Calculated properties

Calculations on the (110) surface of MgSc3Ni2 (P4/mmm) (4.4 Å film) with HSE06 yield a computed band gap of 0.00 eV.